## α-cristobalite SiO2(101) with 4.9 single silanols per nm², O atom (in C2H7HfO3Zn; bonded to Zn and Hf; accepting an H bond from O) of the adsorbed product of the step Hf-O-H* + ZnEt2 → Hf-O-ZnEt* + C2H6 (earlier: HfCl4 binds at O-H and loses Cl as HCl, then H2O replaces the grafted group's Cl with OH, releasing HCl (three times)), coverage 0.61 per nm²
HSE06 ΔSCF on r2SCAN+rVV10 geometries results
remark: its lab check passed, but had no case like this; the product may have lower forms
core-level O 1s binding energy (from the vacuum level of the adsorbate-free surface, calibrated to one measured line): 535.91 eV
core-level O 1s binding-energy shift (relative to the substrate's own line): -2.04 eV